Calculations on ordered SrCaCdAsSb₀.₅P₀.₅ in Cm with LAK (remark: doubtful: it includes the strain energy of another functional's geometry) yield a SrCaCdAsSb–SrCaCdAsP mixing energy (Cmc21 endmembers as reference) of 17.50 meV atom⁻¹.